Relaxed structures from a DFT study of these cases:
- C on Si's site with added F near the interface of SiO2 on the polar faces of 4H-SiC
- C on Si's site near the interface of SiO2 on the polar faces of 4H-SiC

They can include metastable forms and reference structures, such as a clean host or a free molecule. Learned potentials proposed many of the starting structures, and made any amorphous part.

A periodic cell (C92FH8O63Si119, charge -1), relaxed in HSE06:
283
Lattice="11.0972 0 0 -0.4268 11.089 0 -0.8096 0.6209 25.9901" pbc="T T T"
C 4.06 4.617 0.505
C 4.942 1.612 0.636
C 7.957 1.041 0.741
C 0.964 5.289 0.733
C 6.151 6.851 0.718
C 3.17 7.616 0.65
C 8.264 9.026 0.707
C 10.844 0.105 0.781
C 1.88 2.371 0.768
C 10.004 3.044 0.803
C 7.027 3.881 0.796
C 9.179 6.059 0.817
C 0.175 8.28 0.817
C 5.304 9.803 0.787
C 2.313 10.551 0.768
Si 3.628 2.88 1.226
Si 2.748 5.838 1.176
Si 5.729 5.118 1.305
Si 4.874 8.074 1.346
Si 7.028 10.319 1.28
Si 1.452 0.652 1.389
Si 6.59 2.165 1.361
Si 0.598 3.569 1.397
Si 8.73 4.311 1.406
Si -0.232 6.574 1.448
Si 7.848 7.314 1.356
Si 1.889 8.808 1.353
Si 9.971 9.491 1.385
Si 4.032 11.031 1.362
Si 9.626 1.358 1.508
C 2.738 5.829 3.133
C 6.582 2.143 3.246
C 3.61 2.886 3.16
C 5.715 5.1 3.205
C 7.865 7.308 3.24
C 4.868 8.061 3.228
C 1.892 8.793 3.238
C 7.022 10.304 3.2
C 4.024 11.026 3.242
C 1.454 0.659 3.266
C 9.587 1.38 3.343
C 0.604 3.598 3.274
C 8.723 4.347 3.278
C -0.235 6.559 3.3
C 9.984 9.511 3.267
Si 5.295 3.375 3.848
Si 2.326 4.111 3.827
Si 4.435 6.327 3.831
Si 6.582 8.56 3.842
Si 6.157 0.422 3.867
Si 3.171 1.168 3.853
Si 0.195 1.886 3.931
Si 8.284 2.624 3.905
Si 10.431 4.833 3.908
Si 7.424 5.584 3.866
Si 1.482 7.06 3.859
Si 9.568 7.793 3.896
Si 3.593 9.297 3.866
Si 0.605 10.016 3.881
Si 8.713 10.744 3.908
C 3.162 1.163 5.749
C 5.292 3.368 5.745
C 2.316 4.111 5.741
C 4.434 6.326 5.733
C 6.576 8.552 5.738
C 6.151 0.413 5.757
C 0.179 1.889 5.804
C 8.277 2.624 5.786
C 10.42 4.838 5.788
C 7.423 5.583 5.757
C 1.468 7.061 5.754
C 9.566 7.796 5.775
C 3.586 9.294 5.753
C 0.603 10.02 5.768
C 8.708 10.751 5.787
Si 1.462 0.657 6.398
Si 9.56 1.393 6.408
Si 6.565 2.134 6.395
Si 3.59 2.88 6.383
Si 0.61 3.616 6.405
Si 8.705 4.351 6.398
Si 5.711 5.092 6.372
Si 2.738 5.831 6.384
Si -0.245 6.567 6.392
Si 7.851 7.312 6.377
Si 4.863 8.056 6.363
Si 1.885 8.788 6.387
Si 9.994 9.522 6.395
Si 6.995 10.269 6.392
Si 4.014 11.019 6.381
C 4.856 8.057 8.24
C 1.455 0.658 8.28
C 9.554 1.394 8.287
C 6.559 2.13 8.282
C 3.584 2.873 8.273
C 0.6 3.616 8.295
C 8.703 4.348 8.279
C 5.707 5.088 8.256
C 2.725 5.83 8.271
C -0.255 6.569 8.275
C 7.847 7.313 8.253
C 1.876 8.787 8.269
C 9.992 9.526 8.268
C 6.987 10.271 8.266
C 4.005 11.018 8.264
Si 7.844 0.899 8.926
Si 4.854 1.643 8.934
Si 1.885 2.385 8.916
Si 9.984 3.115 8.922
Si 6.99 3.855 8.896
Si 3.997 4.597 8.904
Si 1.021 5.343 8.926
Si 9.126 6.08 8.896
Si 6.129 6.824 8.868
Si 3.16 7.558 8.908
Si 0.169 8.291 8.909
Si 8.275 9.046 8.884
Si 5.276 9.781 8.897
Si 2.307 10.511 8.905
Si -0.685 11.25 8.901
C 6.119 6.814 10.727
C 8.284 9.055 10.746
C 7.841 0.883 10.811
C 1.887 2.385 10.807
C 9.982 3.103 10.833
C 6.988 3.848 10.784
C 3.984 4.598 10.795
C 1.009 5.34 10.832
C 9.107 6.077 10.778
C 3.168 7.564 10.785
C 0.162 8.282 10.8
C 5.251 9.799 10.766
C 2.297 10.512 10.786
C -0.685 11.247 10.781
C 4.849 1.647 10.857
Si 5.699 5.104 11.348
Si 1.448 0.653 11.393
Si 9.547 1.35 11.431
Si 6.582 2.12 11.438
Si 0.607 3.6 11.434
Si 8.69 4.354 11.382
Si 2.732 5.863 11.434
Si -0.302 6.564 11.43
Si 7.79 7.364 11.351
Si 4.926 8.084 11.45
Si 1.885 8.781 11.405
Si 9.976 9.522 11.4
Si 3.575 2.895 11.487
Si 6.95 10.186 11.452
Si 3.992 10.987 11.459
C 6.522 8.581 13.146
C 1.454 0.654 13.243
C 5.685 5.112 13.194
C 7.675 7.495 13.189
C 0.606 3.578 13.338
C 8.586 4.483 13.285
C 2.73 5.896 13.333
C 4.997 8.105 13.327
C 1.877 8.792 13.275
C 9.98 9.517 13.277
C 6.917 10.123 13.317
C 9.559 1.318 13.358
C 6.591 2.116 13.365
C 3.579 2.915 13.449
C -0.368 6.564 13.361
C 3.986 10.972 13.376
Si 8.325 2.596 13.843
Si 10.398 4.788 13.831
Si 7.295 5.794 13.75
Si 3.141 1.132 13.948
Si 5.344 3.423 13.938
Si 4.499 6.375 13.894
Si 1.384 7.109 13.912
Si 9.399 7.844 13.89
Si 0.596 10.02 13.875
Si 6.13 0.34 13.97
Si 0.198 1.822 13.97
Si 2.269 4.205 14.023
Si 3.591 9.201 14.009
Si 8.627 10.637 13.953
C 9.102 3.938 14.821
F 7.276 5.854 15.354
H 1.251 7.174 15.363
O 5.591 3.672 15.537
O 4.68 6.14 15.508
O 9.205 7.934 15.493
O 0.648 10.191 15.512
O 6.018 0.536 15.566
O 2.929 1.017 15.569
O 0.41 1.623 15.62
H 8.565 4.437 15.616
O 1.958 4.497 15.625
O 3.33 8.935 15.612
O 8.627 10.465 15.582
Si 1.52 0.511 16.211
Si 8.397 9.046 16.402
Si 5.213 4.946 16.484
O 6.867 8.726 16.689
H 10.415 1.758 17.024
Si 6.26 0.922 17.112
Si 2.436 5.131 17.067
O 2.496 6.74 17.075
Si 3.182 8.23 17.095
O 7.506 1.959 17.229
O 3.899 4.516 17.33
O 4.94 1.694 17.672
O 6.251 5.285 17.662
O 4.652 8.171 17.689
O 9.198 9.006 17.816
O 1.251 11.461 17.8
O 10.048 1.555 17.893
O 6.163 10.693 17.918
O 2.141 9.069 18.012
Si 5.945 9.063 18.22
Si 8.663 2.224 18.329
O 1.554 4.572 18.304
O 8.832 3.837 18.455
O 9.123 6.493 18.706
Si 1.603 10.295 18.916
Si 8.632 8.025 18.982
O 7.041 8.176 19.105
Si 4.616 2.274 19.151
O 3.038 2.6 19.323
Si 5.914 5.106 19.268
O 5.457 3.583 19.526
Si 8.781 5.107 19.456
Si 1.93 3.713 19.64
O 8.242 1.541 19.738
H 4.914 6.058 19.743
O 5.085 9.521 19.681
O 0.243 10.046 19.748
O 2.714 10.631 20.044
O 7.302 5.265 20.085
O 5.111 1.144 20.175
O 0.574 3.011 20.178
O 9.302 8.493 20.369
Si 4.315 10.667 20.432
O 9.819 4.838 20.664
O 2.452 4.691 20.857
Si -0.867 9.701 20.86
Si 8.733 1.168 21.226
O 9.296 10.97 21.249
Si -0.469 3.588 21.283
O 9.617 2.433 21.741
O 1.075 6.712 21.793
O 4.707 10.58 22.032
O 7.423 0.952 22.179
Si 1.678 5.251 22.165
O -0.135 9.088 22.184
O 0.453 4.211 22.487
Si 0.225 7.651 22.796
Si 5.669 11.486 22.959
O 9.989 6.811 23.238
O 2.569 5.464 23.504
O 5.183 1.485 23.737
O 8.828 4.464 24.128
O 1.166 7.869 24.105
O 4.187 3.678 24.247
O 5.091 5.988 24.332
O 3.943 8.185 24.3
O 6.679 8.241 24.315
O 6.188 10.658 24.25
O 2.63 1.581 24.383
O 9.737 2.028 24.351
O 2.373 10.105 24.353
O 8.725 10.363 24.367
O -0.002 11.268 24.356
Si 9.595 5.878 24.487
Si 3.706 5.146 24.607
Si 4.112 2.163 24.716
Si 5.321 7.509 24.84
Si 2.449 8.555 24.793
Si 7.311 9.678 24.834
Si 1.499 11.321 24.913
Si 9.627 11.627 24.907
Si 8.778 3.124 25.066
O -0.104 5.644 25.317
O 7.415 2.158 25.355
O 8.556 6.756 25.378
H 0.981 3 25.665
H 6.248 4.491 25.693
H -0.657 8.853 25.714
H 4.472 10.434 25.684

A periodic cell (C92FH8O63Si119, charge -1), relaxed in HSE06:
283
Lattice="11.0972 0 0 -0.4268 11.089 0 -0.8096 0.6209 25.9901" pbc="T T T"
C 4.058 4.628 0.509
C 3.17 7.619 0.644
C 7.961 1.042 0.737
C 4.933 1.626 0.651
C 0.967 5.293 0.729
C 6.154 6.856 0.712
C 8.27 9.025 0.709
C 10.848 0.106 0.775
C 1.884 2.374 0.765
C 10.011 3.046 0.798
C 7.029 3.883 0.785
C 9.181 6.06 0.812
C 0.18 8.283 0.811
C 5.303 9.81 0.786
C 2.316 10.554 0.766
Si 3.625 2.89 1.239
Si 2.749 5.844 1.18
Si 5.733 5.122 1.302
Si 4.875 8.08 1.344
Si 7.031 10.321 1.278
Si 1.456 0.655 1.389
Si 6.594 2.169 1.359
Si 0.604 3.572 1.394
Si 8.733 4.313 1.399
Si -0.229 6.577 1.443
Si 7.852 7.315 1.357
Si 1.892 8.812 1.354
Si 9.978 9.493 1.385
Si 4.032 11.036 1.368
Si 9.629 1.359 1.506
C 2.744 5.833 3.125
C 6.588 2.143 3.239
C 3.615 2.89 3.161
C 5.721 5.103 3.196
C 7.87 7.311 3.235
C 4.873 8.065 3.22
C 1.898 8.797 3.235
C 7.028 10.305 3.192
C 4.029 11.028 3.242
C 1.462 0.659 3.263
C 9.595 1.379 3.335
C 0.613 3.599 3.266
C 8.729 4.348 3.266
C -0.228 6.562 3.291
C 9.993 9.512 3.261
Si 5.302 3.378 3.846
Si 2.335 4.116 3.824
Si 4.441 6.332 3.825
Si 6.586 8.563 3.839
Si 6.164 0.42 3.865
Si 3.177 1.171 3.858
Si 0.203 1.886 3.926
Si 8.291 2.623 3.894
Si 10.439 4.835 3.896
Si 7.431 5.586 3.857
Si 1.491 7.063 3.854
Si 9.575 7.795 3.892
Si 3.6 9.299 3.868
Si 0.61 10.018 3.885
Si 8.719 10.741 3.902
C 6.159 0.406 5.749
C 5.303 3.37 5.74
C 2.333 4.115 5.728
C 7.433 5.585 5.741
C 4.444 6.333 5.72
C 1.485 7.063 5.741
C 6.581 8.555 5.73
C 3.171 1.165 5.753
C 0.189 1.887 5.793
C 8.286 2.62 5.767
C 10.434 4.838 5.766
C 9.576 7.797 5.766
C 3.597 9.295 5.754
C 0.609 10.02 5.772
C 8.714 10.743 5.775
Si 1.469 0.659 6.405
Si 9.566 1.383 6.388
Si 6.575 2.127 6.378
Si 3.601 2.884 6.386
Si 0.629 3.618 6.382
Si 8.719 4.349 6.374
Si 5.72 5.102 6.359
Si 2.753 5.834 6.38
Si -0.225 6.567 6.372
Si 7.856 7.316 6.363
Si 4.875 8.056 6.368
Si 1.896 8.789 6.388
Si 9.998 9.52 6.403
Si 7.006 10.266 6.396
Si 4.023 11.019 6.385
C 8.722 4.342 8.24
C 5.716 5.105 8.232
C -0.221 6.569 8.238
C 7.854 7.319 8.227
C 1.461 0.661 8.287
C 9.56 1.376 8.253
C 6.568 2.115 8.254
C 3.598 2.879 8.276
C 0.631 3.616 8.253
C 2.748 5.832 8.267
C 4.874 8.053 8.252
C 1.89 8.789 8.269
C 9.994 9.523 8.279
C 7.001 10.268 8.277
C 4.014 11.017 8.27
Si 6.981 3.851 8.829
Si 9.152 6.1 8.829
Si 7.858 0.903 8.919
Si 4.866 1.646 8.933
Si 1.895 2.391 8.925
Si 10.027 3.088 8.854
Si 4.024 4.602 8.913
Si 1.043 5.333 8.91
Si 6.161 6.824 8.891
Si 3.172 7.558 8.906
Si 0.18 8.288 8.901
Si 8.278 9.027 8.912
Si 5.288 9.781 8.899
Si 2.313 10.515 8.911
Si -0.684 11.252 8.913
C 10.04 3.06 10.709
C 6.971 3.845 10.669
C 9.151 6.101 10.659
C 7.849 0.903 10.827
C 1.893 2.396 10.823
C 4.03 4.605 10.809
C 1.05 5.323 10.808
C 6.16 6.832 10.772
C 3.17 7.566 10.798
C 0.169 8.28 10.782
C 8.264 9.028 10.796
C 5.269 9.792 10.778
C 2.299 10.519 10.793
C -0.694 11.255 10.797
C 4.859 1.65 10.851
Si 8.726 4.339 11.09
Si 1.441 0.665 11.407
Si 6.587 2.168 11.434
Si 5.766 5.101 11.379
Si 2.763 5.843 11.447
Si -0.27 6.534 11.392
Si 4.887 8.072 11.413
Si 1.868 8.791 11.409
Si 9.976 9.52 11.397
Si 6.968 10.249 11.423
Si 9.553 1.39 11.476
Si 3.585 2.902 11.491
Si 0.588 3.605 11.457
Si 7.875 7.283 11.474
Si 3.991 11.002 11.466
C 8.741 4.277 12.806
C 5.826 5.105 13.247
C 1.43 0.667 13.262
C 6.589 2.206 13.342
C 2.828 5.889 13.344
C -0.245 6.49 13.272
C 7.97 7.189 13.292
C 4.92 8.18 13.307
C 1.829 8.799 13.279
C 9.964 9.519 13.255
C 6.836 10.217 13.307
C 3.564 2.933 13.45
C 0.553 3.598 13.408
C 3.96 11.011 13.389
C 9.508 1.356 13.473
Si 10.187 4.769 13.826
Si 7.669 5.447 13.764
Si 9.589 7.745 13.82
Si 6.097 0.497 13.944
Si 3.111 1.165 13.95
Si 8.335 2.855 13.874
Si 5.334 3.452 13.934
Si 4.632 6.384 13.9
Si 1.428 7.057 13.878
Si 0.555 10.032 13.876
Si 0.167 1.84 13.995
Si 2.249 4.216 14.024
C 6.065 9.015 13.967
Si 3.491 9.246 14.009
Si 8.601 10.612 13.959
C 8.718 4.38 15.118
O 6.02 9.039 15.176
H 1.296 7.119 15.326
O 4.83 6.217 15.532
O 9.83 7.879 15.451
O 0.614 10.216 15.525
O 6.018 0.653 15.552
O 2.912 1.033 15.583
O 5.505 3.665 15.565
O 2.007 4.511 15.646
O 3.264 8.964 15.627
O 8.575 10.22 15.569
O 0.387 1.648 15.661
Si 1.496 0.537 16.212
H 8.707 4.431 16.203
Si 8.8 8.781 16.288
F 7.559 7.806 16.442
Si 5.21 4.959 16.485
Si 6.219 0.856 17.117
H 10.396 1.807 17.074
Si 2.428 5.171 17.071
O 2.494 6.783 17.093
Si 3.121 8.281 17.099
O 7.449 1.875 17.343
O 3.906 4.609 17.382
O 6.293 5.284 17.638
O 4.89 1.537 17.765
O 4.591 8.261 17.772
O 9.227 8.981 17.826
O 6.099 10.504 17.788
O 1.208 11.483 17.815
O 10.018 1.591 17.937
O 2.119 9.107 18.075
O 1.531 4.631 18.309
Si 8.62 2.206 18.399
O 8.742 3.82 18.573
Si 5.664 9.16 18.569
O 9.008 6.521 18.774
Si 1.512 10.329 18.939
Si 8.543 8.063 18.977
O 6.937 8.261 18.986
Si 4.551 2.279 19.162
Si 5.876 5.098 19.224
O 2.98 2.637 19.29
O 5.447 3.564 19.459
Si 8.696 5.124 19.529
Si 1.884 3.759 19.635
H 4.845 6.036 19.662
O 0.14 10.04 19.734
O 8.205 1.474 19.788
O 4.96 9.641 19.936
O 7.205 5.298 20.129
O 2.574 10.689 20.131
O 0.516 3.078 20.172
O 4.978 1.232 20.308
O 9.114 8.596 20.382
Si 4.119 10.807 20.636
O 9.757 4.895 20.722
O 2.439 4.699 20.866
Si -0.946 9.72 20.881
Si 8.704 1.185 21.287
Si -0.511 3.636 21.303
O 9.294 11.013 21.342
O 9.563 2.484 21.748
O 1.059 6.722 21.779
O 7.381 0.955 22.217
Si 1.668 5.269 22.174
O -0.187 9.061 22.155
O 4.561 10.688 22.194
O 0.437 4.233 22.497
Si 0.207 7.647 22.795
Si 5.647 11.538 23.056
O 9.978 6.803 23.233
O 2.554 5.51 23.506
O 5.231 1.568 23.834
O 8.835 4.458 24.122
O 1.155 7.889 24.09
O 4.114 3.695 24.237
O 9.754 2.028 24.339
O 5.084 5.99 24.327
O 3.937 8.181 24.291
O 6.674 8.248 24.301
O 2.373 10.104 24.347
O 6.175 10.657 24.293
O 2.636 1.57 24.376
O 8.716 10.37 24.358
O 0 11.255 24.351
Si 9.591 5.875 24.489
Si 3.685 5.172 24.616
Si 4.086 2.197 24.756
Si 5.32 7.511 24.839
Si 2.445 8.556 24.792
Si 7.315 9.674 24.846
Si 1.5 11.316 24.917
Si 9.632 11.626 24.906
Si 8.795 3.12 25.066
O -0.102 5.656 25.31
O 7.443 2.144 25.352
O 8.548 6.754 25.37
H 0.99 3.003 25.662
H 6.25 4.492 25.682
H -0.65 8.859 25.707
H 4.464 10.44 25.684

A periodic cell (C92FH8O63Si119, charge -1), relaxed in HSE06:
283
Lattice="11.0972 0 0 -0.4268 11.089 0 -0.8096 0.6209 25.9901" pbc="T T T"
C 4.047 4.64 0.503
C 3.152 7.629 0.622
C 7.955 1.053 0.74
C 4.927 1.64 0.653
C 0.959 5.305 0.728
C 6.143 6.869 0.702
C 8.263 9.037 0.709
C 10.841 0.12 0.774
C 1.877 2.389 0.767
C 10.005 3.058 0.799
C 7.024 3.898 0.782
C 9.175 6.074 0.807
C 0.171 8.296 0.809
C 5.295 9.823 0.785
C 2.308 10.569 0.765
Si 3.619 2.905 1.239
Si 2.74 5.857 1.177
Si 5.725 5.136 1.296
Si 4.863 8.092 1.332
Si 1.884 8.825 1.347
Si 7.024 10.333 1.279
Si 1.45 0.67 1.389
Si 6.589 2.183 1.36
Si 0.598 3.586 1.396
Si 8.728 4.327 1.398
Si -0.236 6.59 1.442
Si 7.843 7.327 1.352
Si 9.971 9.507 1.385
Si 4.026 11.05 1.367
Si 9.624 1.372 1.509
C 2.742 5.85 3.126
C 6.588 2.161 3.24
C 3.613 2.908 3.162
C 5.72 5.119 3.193
C 7.868 7.325 3.231
C 4.868 8.079 3.213
C 1.898 8.812 3.23
C 7.027 10.322 3.194
C 4.028 11.045 3.24
C 1.46 0.677 3.263
C 9.595 1.398 3.338
C 0.61 3.617 3.269
C 8.728 4.365 3.267
C -0.23 6.578 3.291
C 9.991 9.53 3.261
Si 5.303 3.396 3.846
Si 2.332 4.133 3.828
Si 4.441 6.348 3.824
Si 6.585 8.579 3.834
Si 6.163 0.44 3.865
Si 3.178 1.188 3.857
Si 0.202 1.905 3.929
Si 8.291 2.643 3.9
Si 10.437 4.852 3.901
Si 7.43 5.602 3.858
Si 1.488 7.08 3.855
Si 9.574 7.812 3.89
Si 3.598 9.316 3.864
Si 0.613 10.034 3.88
Si 8.72 10.761 3.905
C 3.179 1.184 5.749
C 5.307 3.389 5.739
C 2.334 4.134 5.736
C 7.436 5.603 5.744
C 4.449 6.349 5.722
C 1.485 7.083 5.746
C 6.587 8.574 5.727
C 6.164 0.431 5.751
C 0.195 1.908 5.797
C 8.292 2.644 5.776
C 10.435 4.858 5.775
C 9.579 7.817 5.764
C 3.602 9.315 5.751
C 0.619 10.039 5.764
C 8.721 10.769 5.779
Si 1.479 0.677 6.399
Si 9.575 1.411 6.402
Si 6.581 2.152 6.387
Si 3.608 2.901 6.386
Si 0.629 3.637 6.398
Si 8.721 4.372 6.388
Si 5.726 5.115 6.365
Si 2.757 5.854 6.382
Si -0.226 6.588 6.38
Si 7.862 7.334 6.363
Si 4.879 8.076 6.36
Si 1.903 8.809 6.39
Si 10.01 9.542 6.394
Si 7.01 10.29 6.388
Si 4.03 11.039 6.388
C 5.727 5.114 8.244
C 7.864 7.341 8.232
C 4.883 8.077 8.241
C 1.48 0.68 8.273
C 9.575 1.413 8.273
C 6.581 2.145 8.266
C 3.611 2.894 8.272
C 0.631 3.638 8.274
C 8.725 4.374 8.261
C 2.756 5.857 8.268
C -0.225 6.592 8.252
C 1.906 8.81 8.274
C 10.017 9.548 8.264
C 7.009 10.293 8.263
C 4.029 11.037 8.275
Si 7.867 0.925 8.92
Si 4.883 1.665 8.944
Si 1.91 2.404 8.92
Si 10.017 3.136 8.9
Si 7.004 3.871 8.872
Si 4.024 4.618 8.908
Si 1.05 5.364 8.913
Si 9.153 6.117 8.86
Si 6.157 6.844 8.867
Si 3.192 7.581 8.912
Si 0.198 8.311 8.903
Si 8.3 9.067 8.874
Si 5.303 9.797 8.9
Si 2.326 10.54 8.921
Si -0.656 11.279 8.902
C 6.996 3.862 10.734
C 9.143 6.132 10.724
C 6.155 6.844 10.739
C 8.307 9.077 10.741
C 7.871 0.919 10.817
C 1.918 2.408 10.8
C 10.018 3.136 10.779
C 4.022 4.619 10.798
C 1.053 5.365 10.801
C 3.207 7.589 10.812
C 0.202 8.301 10.786
C 5.303 9.798 10.784
C 2.321 10.546 10.802
C -0.653 11.283 10.77
C 4.888 1.663 10.865
Si 8.706 4.394 11.285
Si 7.852 7.366 11.339
Si 9.593 1.404 11.442
Si 0.636 3.627 11.436
Si 5.741 5.11 11.359
Si 2.763 5.87 11.443
Si -0.256 6.567 11.416
Si 4.925 8.085 11.449
Si 1.91 8.818 11.418
Si 10.027 9.558 11.375
Si 7.009 10.267 11.409
Si 1.46 0.702 11.457
Si 6.617 2.158 11.479
Si 3.601 2.908 11.493
Si 4.02 11.008 11.472
C 8.658 4.454 13.077
C 5.759 5.107 13.214
C 7.749 7.479 13.211
C 10.043 9.549 13.238
C 1.436 0.731 13.306
C 9.55 1.363 13.316
C 0.658 3.655 13.288
C 2.8 5.92 13.341
C -0.307 6.538 13.314
C 1.923 8.813 13.281
C 6.977 10.107 13.293
C 6.648 2.14 13.413
C 3.609 2.932 13.444
C 5.111 8.126 13.393
C 4.019 10.991 13.384
Si 7.446 5.679 13.735
Si 9.547 7.834 13.789
C 6.672 8.577 13.788
Si 3.134 1.158 13.943
Si 8.446 2.775 13.942
Si 5.374 3.411 13.945
Si 10.319 4.719 13.898
Si 4.579 6.364 13.906
Si 1.414 7.11 13.884
Si 0.645 10.084 13.872
Si 8.707 10.72 13.854
Si 6.171 0.364 13.959
Si 2.281 4.217 13.982
Si 3.626 9.228 14.024
Si 0.018 2.072 14.202
C 9.779 3.397 15.147
O 6.835 8.565 15.219
F 7.533 5.638 15.338
H 1.261 7.177 15.332
O 9.417 7.914 15.412
O 4.758 6.169 15.533
O 0.73 10.151 15.526
O 8.643 10.469 15.49
O 3.012 0.996 15.581
O 5.554 3.65 15.568
O 1.997 4.473 15.605
O 3.368 8.912 15.641
O 5.633 11.442 15.579
O 0.475 1.565 15.766
Si 8.287 8.946 15.946
Si 1.603 0.479 16.211
H 9.845 3.424 16.225
Si 5.209 4.935 16.491
Si 2.411 5.103 17.043
Si 6.201 0.672 17.136
O 2.43 6.718 17.061
Si 3.086 8.202 17.086
H 10.445 1.601 17.163
O 7.44 1.684 17.316
O 3.89 4.545 17.356
O 8.409 8.825 17.527
O 4.877 1.409 17.73
O 6.233 5.295 17.684
O 4.527 8.112 17.803
O 1.316 11.442 17.818
O 6.01 10.337 17.889
O 10.001 1.448 18.011
O 2.111 9.041 18.078
O 1.521 4.557 18.286
Si 8.588 2.096 18.368
O 8.694 3.719 18.473
O 8.888 6.432 18.663
Si 5.528 9.005 18.678
Si 8.286 7.924 18.852
Si 1.506 10.274 18.93
Si 4.545 2.174 19.117
O 6.7 7.999 19.155
O 2.991 2.579 19.265
Si 5.849 4.996 19.257
O 5.477 3.435 19.392
Si 8.663 5.019 19.435
Si 1.888 3.691 19.613
O 0.074 10.003 19.615
O 8.117 1.45 19.782
H 4.796 5.86 19.783
O 4.804 9.501 20.018
O 7.207 5.162 20.128
O 9.046 8.602 20.091
O 0.535 2.987 20.157
O 2.486 10.618 20.197
O 4.941 1.123 20.273
O 9.772 4.814 20.592
Si 10.064 9.663 20.731
Si 4.036 10.737 20.683
O 2.425 4.642 20.848
Si -0.519 3.572 21.247
Si 8.661 1.139 21.257
O 9.214 10.935 21.262
O 9.557 2.42 21.708
O 1.047 6.68 21.743
O -0.3 8.967 22.003
Si 1.644 5.225 22.146
O 7.354 0.926 22.216
O 4.517 10.675 22.232
O 0.399 4.201 22.451
Si 0.178 7.622 22.728
Si 5.621 11.53 23.065
O 9.967 6.775 23.209
O 2.518 5.477 23.491
O 5.218 1.575 23.835
O 1.133 7.94 24.007
O 8.822 4.464 24.126
O 4.121 3.706 24.24
O 9.747 2.038 24.334
O 5.056 6.006 24.312
O 3.917 8.193 24.275
O 6.661 8.258 24.297
O 2.368 10.127 24.345
O 6.157 10.664 24.308
O -0.01 11.26 24.347
O 2.622 1.592 24.379
O 8.702 10.383 24.355
Si 9.585 5.878 24.486
Si 3.663 5.178 24.603
Si 4.078 2.209 24.758
Si 5.3 7.525 24.827
Si 2.419 8.57 24.76
Si 7.304 9.682 24.847
Si 1.49 11.334 24.916
Si 9.622 11.636 24.903
Si 8.788 3.126 25.067
O -0.104 5.678 25.306
O 7.438 2.151 25.354
O 8.548 6.768 25.365
H 0.984 3.02 25.663
H 6.246 4.504 25.679
H -0.66 8.871 25.705
H 4.457 10.457 25.683
